Simulation summary

When the ring opening of adsorbed cyclo[SiSiSi] to adsorbed SiSiSi on Ru(10$\bar{1}$5) is calculated with harmonic transition-state theory on optB88-vdW//rev-vdW-DF2 (remark: the same calculation in rev-vdW-DF2 missed its lab check on barriers; an adsorbate's atoms are at most weakly bonded to each other), the log10 of the forward rate constant in s⁻¹ at 200 °C is 3.3, the log10 of the forward rate constant in s⁻¹ at 300 °C is 5.0, the log10 of the forward rate constant in s⁻¹ at 400 °C is 6.1 and the log10 of the reverse rate constant in s⁻¹ at 300 °C is -2.5.

We ran harmonic transition-state theory on optB88-vdW//rev-vdW-DF2 on surface decomposition of SiBr$_3$N(CH$_3$)$_2$* to SiBr$_2$N(CH$_3$)$_2$* + Br* on the Si termination of TiSi$_2$(111) in the C54 phase (remark: the same calculation in rev-vdW-DF2 missed its lab check on barriers) and found that its log10 of the forward rate constant in s⁻¹ at 200 °C is 6.7, its log10 of the forward rate constant in s⁻¹ at 300 °C is 7.7, its log10 of the forward rate constant in s⁻¹ at 400 °C is 8.5, its log10(k$_{rev}$/s⁻¹) at 300 °C, per site at unit coverages is -0.7 and its log10 of the fraction of gas-phase collisions with the surface that lead to reaction at 300 °C is -3.5.

When the reaction NH3* → NH2* + H* on Rh(111) precovered with 7.0 Cl per nm² (1.01 nm² cell) is calculated with harmonic transition-state theory on r²SCAN+rVV10//rev-vdW-DF2 (remark: the same calculation in rev-vdW-DF2 missed its lab check on clean surfaces' barriers; the slab's lower magnetic state isn't used), the log10 of the forward rate constant in s⁻¹ at 200 °C is -6.2, the log10 of the forward rate constant in s⁻¹ at 300 °C is -2.9, the log10 of the forward rate constant in s⁻¹ at 400 °C is -0.5, the log10(k$_{rev}$/s⁻¹) at 300 °C, per site at unit coverages is 5.0 and the log10 of the reactive sticking coefficient at 300 °C, neglecting site blocking by the layer is -9.4.

When the elementary step Al(CH$_3$)Cl* → Al(CH$_3$)* + Cl* at the Al/Rh-terminated (110) surface of RhAl is calculated with harmonic transition-state theory on optB88-vdW//rev-vdW-DF2 (remark: the same calculation in rev-vdW-DF2 missed its lab check on barriers), the log10 of the forward rate constant in s⁻¹ at 200 °C is 11.5, the log10 of the forward rate constant in s⁻¹ at 300 °C is 11.7, the log10 of the forward rate constant in s⁻¹ at 400 °C is 11.8 and the log10(k$_{rev}$/s⁻¹) at 300 °C, per site at unit coverages is 11.5.

We ran harmonic transition-state theory on rev-vdW-DF2 on HF* + * → F* + H* on Mo(111), with * a surface site (remark: this method missed its lab check on barriers) and found that its log10 of the forward rate constant in s⁻¹ at 200 °C is 13.0, its log10 of the forward rate constant in s⁻¹ at 300 °C is 13.0, its log10 of the forward rate constant in s⁻¹ at 400 °C is 12.9, its log10(k$_{rev}$/s⁻¹) at 300 °C, per site at unit coverages is -0.4 and its log10 of the fraction of gas-phase collisions with the surface that lead to reaction at 300 °C is 0.0.

We ran harmonic transition-state theory on r²SCAN+rVV10//rev-vdW-DF2 on *Al(CH$_3$)$_3$Cl + *Ta(CH$_3$)$_3$Cl → *Ta(CH$_3$)$_4$Cl + *Al(CH$_3$)$_2$Cl on Al-terminated Al$_3$Ta(110) (remark: the same calculation in rev-vdW-DF2 missed its lab check on barriers; only an estimate, as no saddle converged) and found that its common logarithm of the rate constant of the forward reaction in s⁻¹ per site, at 200 °C and unit coverages is -4.3, its common logarithm of the rate constant of the forward reaction in s⁻¹ per site, at 300 °C and unit coverages is -1.6, its common logarithm of the rate constant of the forward reaction in s⁻¹ per site, at 400 °C and unit coverages is 0.3 and its log10(k$_{rev}$/s⁻¹) at 300 °C, per site at unit coverages is 2.2.

When the reaction SiF* + H* → HF* + Si* on Ni/Si-terminated NiSi(010) (axes b < a < c) is calculated with harmonic transition-state theory on r²SCAN+rVV10//rev-vdW-DF2 (remark: the same calculation in rev-vdW-DF2 missed its lab check on barriers), the common logarithm of the rate constant of the forward reaction in s⁻¹ per site, at 200 °C and unit coverages is -13.2, the common logarithm of the rate constant of the forward reaction in s⁻¹ per site, at 300 °C and unit coverages is -8.5, the common logarithm of the rate constant of the forward reaction in s⁻¹ per site, at 400 °C and unit coverages is -5.3 and the log10(k$_{rev}$/s⁻¹) at 300 °C, per site at unit coverages is 7.9.

When the reaction Ir(C2H4)2(acac)* → Ir(CH3C(O)CC(CH3)O)(C2H4)2* + H* on Ir(111) (acac: acetylacetonate) is calculated with harmonic transition-state theory on r²SCAN+rVV10//rev-vdW-DF2 (remark: the same calculation in rev-vdW-DF2 missed its lab check on barriers; it probably has a faster way to split), the log10 of the forward rate constant in s⁻¹ at 200 °C is 8.8, the log10 of the forward rate constant in s⁻¹ at 300 °C is 9.7, the log10 of the forward rate constant in s⁻¹ at 400 °C is 10.4, the log10(k$_{rev}$/s⁻¹) at 300 °C, per site at unit coverages is 3.5 and the log10 of the fraction of gas-phase collisions with the surface that lead to reaction at 300 °C is 0.0.

When the reaction CoH(PF3)3* → Co(PF3)3* + H* on Si-terminated CoSi2(111) is calculated with harmonic transition-state theory on RPBE//rev-vdW-DF2, the log10 of the forward rate constant in s⁻¹ at 200 °C is 9.1, the log10 of the forward rate constant in s⁻¹ at 300 °C is 9.7, the log10 of the forward rate constant in s⁻¹ at 400 °C is 10.1 and the log10(k$_{rev}$/s⁻¹) at 300 °C, per site at unit coverages is 8.2.

When the surface reaction MoO(NH$_3$)(OH)(ads) → MoO(NH$_2$)(OH)(ads) + H(ads) on the Mo/N-terminated (001) plane of β-Mo$_2$N is calculated with harmonic transition-state theory on r²SCAN+rVV10//rev-vdW-DF2 (remark: the same calculation in rev-vdW-DF2 missed its lab check on barriers; the barrier may be too low, as DFT didn't follow the whole path), the log10 of the forward rate constant in s⁻¹ at 200 °C is 1.5, the log10 of the forward rate constant in s⁻¹ at 300 °C is 3.4, the log10 of the forward rate constant in s⁻¹ at 400 °C is 4.7 and the log10(k$_{rev}$/s⁻¹) at 300 °C, per site at unit coverages is 0.1.

When the reaction cyclo[CH2CH2CHCHCH]* → CpH* + H* on Al-terminated Al3Ti(110) is calculated with harmonic transition-state theory on RPBE//rev-vdW-DF2, the log10 of the forward rate constant in s⁻¹ at 200 °C is 2.5, the log10 of the forward rate constant in s⁻¹ at 300 °C is 4.4, the log10 of the forward rate constant in s⁻¹ at 400 °C is 5.7 and the log10(k$_{rev}$/s⁻¹) at 300 °C, per site at unit coverages is 7.9.

We ran harmonic transition-state theory on RPBE//rev-vdW-DF2 on cleavage of hydrogen from surface-bound CH$_2$NH$_2$, with CH$_2$NH and H both staying adsorbed, on NiSi$_2$(111) terminated by silicon and found that its log10 of the forward rate constant in s⁻¹ at 200 °C is 0.8, its log10 of the forward rate constant in s⁻¹ at 300 °C is 2.7, its log10 of the forward rate constant in s⁻¹ at 400 °C is 4.0 and its log10(k$_{rev}$/s⁻¹) at 300 °C, per site at unit coverages is 4.8.